Calculated properties

Calculations on zinc blende Al0.75Sc0.25N with P on 8.33% of the anion sites (cell and ions relaxed to zero stress, single Al₃₆Sc₁₂P₄N₄₄ SQS cell) with r2SCAN+rVV10 (remark: not checked against measurements) yield an energy difference from the wurtzite phase, E − E_wurtzite of 110.2 meV per formula unit.
Calculations on the reaction Al(NMe2)* + F* + Ga(NMe2)3(g) → Al(NMe2)2* + GaF(NMe2)2(g) at a top Al atom (originally bonded to 5 F) on 5-coordinate surface site on α-AlF₃(01-12) (1.92 nm^2 surface supercell) with HSE06-D3(BJ)//r2SCAN+rVV10 (remark: not checked against measurements; a state may be metastable) yield a ligand uptake energy (negative = exothermic) of 0.91 eV.
With LC-ωPBE-D3(BJ)/SMD//B3LYP-D4, we obtain for HCl-induced splitting of YF₂(H₂O)-OY(OH)₂(H₂O) (Y₂O₃ model cluster) at its Y–O bond under aqueous conditions (3 extra explicit H2O, [preassociated etchant] = 1 M, via initial coordination of the entering group to the metal) (remark: this method missed its lab check; includes the metal's uptake of water; the metal may hold too few waters; forms with a further bridge, which can be much lower, were left out) a Gibbs free energy of the reactant complex relative to the separated reactants at 25 °C of -131.5 kJ mol⁻¹, a relative Gibbs energy of TS1 (Y-Cl formation, 25 °C, separated reactants taken as zero) of -112.7 kJ mol⁻¹, a ΔG of the intermediate vs. separated reactants (bond intact, new ligand other than H2O on the metal, 25 °C) of -118.8 kJ mol⁻¹ and a ΔG_PC relative to isolated reactants (T = 25 °C) of -89.3 kJ mol⁻¹.
Calculations on slip by [100] on (001) in RhSi (P213) (between atomic planes 1.43 Å apart) with DFT-r2SCAN (remark: not checked against measurements) yield a γ_us (normal relaxation only) of 1724 mJ/m², a fractional slip displacement at the energy maximum, relaxed only along the plane normal of 0.31 and a τ_max (relaxed only along the normal) of 21.12 GPa.
With PBEsol + Boltzmann transport, we obtain for CaSi₂(10-11)-Si (R-3m), flat clean surface (cleavage plane chosen to leave the surface layer 1.02 Å above the adjacent (Si) layer, primitive (1×1) cell) (remark: the same calculation in r2SCAN missed its lab check on pure metals) a surface diffuseness 1 − p (0 = fully specular) of 0.405, a current-direction-averaged slope of film resistivity versus inverse thickness per surface, thick-film limit of 32.38 μΩ cm nm, a one surface's contribution to (ρ − ρ_0)d in a thick film with current along [1-210] of 34.09 μΩ cm nm, a one surface's contribution to (ρ − ρ_0)d in a thick film with current along [10-1-2] of 30.78 μΩ cm nm, a 1 - p, unrelaxed (0 for a specular surface) of 0.292 and an excess resistivity × film thickness per surface, thick-film limit, assuming completely diffuse surface scattering of 79.94 μΩ cm nm.
With r2SCAN+rVV10, we obtain for a neutral O atom on N's site in clean GaN(11-20) (1.14 nm² cell) a Bader charge of the O atom (in the top atomic layer) of -1.32 e, a Bader charge of the O atom (in the third atomic layer) of -1.35 e, a Bader charge of the O atom (in the fourth atomic layer) of -1.35 e and a Bader charge of the O atom (in the fifth atomic layer) of -1.35 e.
Calculations on the gas-phase reaction Si(CH3)3(N(CH3)2) + Si(OH)(OSiH3)3 → Si(OH)(CH3)3 + Si(OSiH3)3(N(CH3)2) (second reactant: a molecular model of a lone silanol; surface modeled: silica) with ωB97M-V//ωB97X-D3(BJ) yield an Eckart tunnelling factor κ at 100 °C for the highest TS of 1, an Eckart tunnelling factor κ at 200 °C for the highest TS of 1, an Eckart tunnelling factor κ at 300 °C for the highest TS of 1 and an Eckart tunnelling factor κ at 400 °C for the highest TS of 1.
Calculations on gaseous Ni(CO)3(SMe2)⁻ (doublet, in loosely held pieces, anion of: tricarbonyl(dimethyl sulfide)nickel) with ωB97X-D3(BJ) yield a zero point energy (ZPE) of 2.723 eV.
Calculations on the gas-phase reaction SnH3(OiPr) → SnH3(OH) + propene with PBE0-D3(BJ) yield an absolute wavenumber of the transition state's imaginary normal mode of 1783 cm^-1, a C···H separation in the TS structure for the bond undergoing scission of 1.401 angstrom, an O···C separation in the TS structure for the bond undergoing scission of 1.872 angstrom and an interatomic distance between oxygen and hydrogen in the transition state, for the bond that forms of 1.231 angstrom.
Calculations on an O atom (bonded to 1 In and 2 Ga; 2.25 Å from the defect) at interstitial H (charge +1; as a hydroxyl; nearest metals Ga at 2.4 Å, In at 2.7 Å, Ga at 2.8 Å, Ga at 3.0 Å and In at 3.2 Å) in amorphous In-Ga oxide (In:Ga = 2:1) with DFT-r2SCAN (remark: such values missed their lab check; a learned potential made the glass) yield a C_Q(¹⁷O) of 6.18 MHz and an EFG tensor asymmetry of 0.20.
With HSE06 ΔSCF on r2SCAN+rVV10 geometries, we obtain for a surface O atom (bonded to H and 5 Mg; donating 2 H bonds to O; 0.1 Å above the adsorbate-free surface's top heavy atom) beside reacted HCOOH (split into CHO2 (on Mg) and H (on O)) on bare MgO(100) (coverage 0.71 per nm²) (remark: other products may be lower) a BE(O 1s) relative to E_vac of the surface prior to adsorption (single-line experimental calibration) of 536.23 eV and a binding energy offset of the oxygen 1s photoemission peak from the substrate's own peak of 2.54 eV.
With ωB97M-V/SMD//B3LYP-D4, we obtain for HO₂⁻-induced Si–O scission in Si(OSiH₃)F₂-OSiH₃ (a cluster mimicking SiO₂) in aqueous medium via a pathway that preserves the reagent's O–O bond (associative attack at 1 molar etchant, with 3 more water molecules included explicitly) (remark: this method missed its lab check) a Gibbs free energy of the reactant complex relative to the separated reactants at 25 °C of 22.3 kJ mol⁻¹, a Gibbs free energy of the first intermediate (adduct) relative to the separated reactants at 25 °C of -34.3 kJ mol⁻¹, a G_rel(TS2) at 25 °C (Si–O bond making, isolated reactants = 0) of -9.8 kJ mol⁻¹, a Gibbs free energy of the second intermediate (adduct) relative to the separated reactants at 25 °C of -10.6 kJ mol⁻¹, a free energy of the third transition state (3 hydrogen transfers) relative to the isolated reactants at 25 °C of 24.5 kJ mol⁻¹ and a ΔG(separated reactants → adduct IM3) at 25 °C of 5.8 kJ mol⁻¹.
Calculations on GaN (P63mc) with Sn on 2.78% of the Ga sites (1.2×10²¹ cm⁻³) (periodic array of neutral dopants, at the undoped r2SCAN lattice, no spin-orbit coupling) with TASK on r2SCAN geometries (remark: the same calculation in HSE06 missed its lab check) yield an E_F relative to the VB edge of 4.024 eV, a shift of the absorption edge to higher energy of 1.229 eV, an electron optical effective mass of 0.494 m_0 and a bare plasma frequency ω_p of 1.85 eV.
With ωB97M-V without VV10//ωB97X-D3(BJ), we obtain for gaseous PtF6 (name: platinum hexafluoride) (remark: not checked against measurements) a mean static electronic polarizability volume α′ of 9.01 Å³.
Calculations on SiF₃I* dissociation to SiF₂I* + F* over the hexagonal MoSi₂(10-11) surface with Si termination with harmonic transition-state theory on optB88-vdW//rev-vdW-DF2 (remark: the same calculation in rev-vdW-DF2 missed its lab check on barriers; a lower path, on which other bonds change too, may exist; further bonds break past the saddle) yield a log10(k_f/s⁻¹) at 200 °C of 0.5, a log10(k_f/s⁻¹) at 300 °C of 2.5, a log10(k_f/s⁻¹) at 400 °C of 4.0, a log10 of the reverse rate coefficient in s⁻¹ per surface site at 300 °C, for unit coverages of the reacting species of -2.4 and a log10 of the reactive sticking probability at 300 °C of -10.2.
With r2SCAN+rVV10 on rescaled r2SCAN geometries, we obtain for O trapped at a vacancy of Al in PtAl2 (Fm-3m) (O next to 3 Al, one Pt atom moved from its own site to a site of Al, including the vacancy's formation, O taken from O2 gas, removed Al referred to the pure element) (remark: not checked against measurements) a heat of solution without zero-point correction of -0.30 eV and a ZPE-corrected solution energy (ZPE from r2SCAN) of -0.28 eV.